* TaWMo3 [Cm]: EAM (force field) shear modulus (VRH average) 117.0 GPa, Young's modulus (Voigt–Reuss–Hill average) 305.7 GPa, Hill-averaged Poisson ratio 0.306, aggregate compressional wave velocity V_P 5.580 km s⁻¹, polycrystalline shear wave velocity 2.947 km s⁻¹, Debye temperature (elastic) 388.6 K
* HfGeSi2O8 [P21]: MACE-MPA-0 (machine-learned potential) shear modulus (VRH average) 18.07 GPa, Young's modulus (Voigt–Reuss–Hill average) 43.19 GPa, highest Γ-point phonon frequency of the simulation cell 1101 cm^-1, Hill-averaged Poisson ratio 0.195, aggregate compressional wave velocity V_P 3.810 km s⁻¹, polycrystalline shear wave velocity 2.345 km s⁻¹
* ordered Sn0.5Si0.5 [Imm2]: GFN1-xTB (tight binding) shear modulus (VRH average) 18.59 GPa, Young's modulus (Voigt–Reuss–Hill average) 50.72 GPa, alloy formation energy referenced to the I4/mmm phases of silicon and tin 95.81 meV per atom
* FeNi2 [P2/m]: EAM (force field) shear modulus (VRH average) 137.2 GPa, Young's modulus (Voigt–Reuss–Hill average) 353.9 GPa, Hill-averaged Poisson ratio 0.290, aggregate compressional wave velocity V_P 7.110 km s⁻¹, polycrystalline shear wave velocity 3.866 km s⁻¹, Debye temperature (elastic) 587.4 K
* ordered Ba0.5Sr0.5Au2O4 [I-4]: MACE-MPA-0 (machine-learned potential) shear modulus (VRH average) 35.51 GPa, Young's modulus (Voigt–Reuss–Hill average) 93.18 GPa, highest Γ-point phonon frequency of the simulation cell 574.4 cm^-1, enthalpy of mixing ΔH_mix from the I41/a end members BaAu2O4 and SrAu2O4 5.066 meV per atom, Hill-averaged Poisson ratio 0.312, aggregate compressional wave velocity V_P 3.840 km s⁻¹
* AlBSbAs [Pm]: MACE-MPA-0 (machine-learned potential) shear modulus (VRH average) 28.66 GPa, Young's modulus (Voigt–Reuss–Hill average) 76.23 GPa, highest Γ-point phonon frequency of the simulation cell 451.6 cm^-1, enthalpy of mixing ΔH_mix from the R3m end members B2SbAs and Al2SbAs 144.2 meV per atom, Hill-averaged Poisson ratio 0.330, Vickers hardness predicted by an empirical model 4.327 GPa
* V3MoO8 [Immm]: PET-OMat-S (machine-learned potential) (remark: doubtful: it relaxed to a cell whose proportions differ from the given one's by over 8%) shear modulus (VRH average) 109.0 GPa, Young's modulus (Voigt–Reuss–Hill average) 280.0 GPa, Hill-averaged Poisson ratio 0.284, aggregate compressional wave velocity V_P 8.606 km s⁻¹, polycrystalline shear wave velocity 4.726 km s⁻¹, Debye temperature (elastic) 712.2 K
* Fe3Ni4 [C2/m]: EAM (force field) shear modulus (VRH average) 98.15 GPa, Young's modulus (Voigt–Reuss–Hill average) 257.1 GPa, Hill-averaged Poisson ratio 0.310, aggregate compressional wave velocity V_P 6.304 km s⁻¹, polycrystalline shear wave velocity 3.310 km s⁻¹, Debye temperature (elastic) 500.9 K
* Ni2AlIn5 [P2/m]: PET-OMat-S (machine-learned potential) shear modulus (VRH average) 11.49 GPa, Young's modulus (Voigt–Reuss–Hill average) 32.04 GPa, highest Γ-point phonon frequency of the simulation cell 205.7 cm^-1
* InGaAlAs3 [Imm2]: PBE shear modulus (VRH average) 33.94 GPa, Young's modulus (Voigt–Reuss–Hill average) 85.26 GPa
* AuGaGeTe3Se [P1]: MACE-MPA-0 (machine-learned potential) shear modulus (VRH average) 13.75 GPa, Young's modulus (Voigt–Reuss–Hill average) 34.78 GPa, highest Γ-point phonon frequency of the simulation cell 221.4 cm^-1, enthalpy of mixing ΔH_mix from the I-4 end members AuGaGeSe4 and AuGaGeTe4 0.639 meV per atom
* CoPtSi2 [Pmn21]: MACE-MPA-0 (machine-learned potential) shear modulus (VRH average) 85.93 GPa, Young's modulus (Voigt–Reuss–Hill average) 224.3 GPa, Hill-averaged Poisson ratio 0.305, aggregate compressional wave velocity V_P 5.669 km s⁻¹, polycrystalline shear wave velocity 3.003 km s⁻¹, Debye temperature (elastic) 419.5 K